Calculated properties

According to r2SCAN+rVV10, La3 Pd3 Sb4 (I-43d) has an enthalpy of formation of -1.1 eV/atom.

At the r2SCAN+rVV10 level, C7 K16 N14 O2 Zn1 (C2/m) shows a bulk elastic modulus of 36 GPa.

According to r2SCAN meta-GGA, K1 Mo5 S9 Se1 (P-1) has an atomic volume of 23 Å³/atom.

According to HSE06 hybrid DFT, Pd1 Se4 Te8 Zn11 (P1) has a theoretical band gap of 0.2 eV.

According to r2SCAN meta-GGA, PdTi5Te10 (Cm) has a ρ_calc of 6.16 g/cm³, a cohesive energy Ec of 3.90 eV/atom and a DOS at the Fermi level of 0.351 per eV per atom.

According to r2SCAN+rVV10, wurtzite magnesium sulphide (P6₃mc) has a magnetic moment per atom of 0.0 μB/atom.

According to r2SCAN, with faces that a learned potential relaxed and DFT didn't, tribarium silicate (Ba₃SiO₅) (I4/mcm) has an energy of formation of a 5 nm nanocrystal based on surface slabs optimised with an ML potential instead of DFT of -3.031 eV/atom.

At the r2SCANh level, Zn16Si16N31H (P1) shows a ρ_calc of 4.88 g/cm³.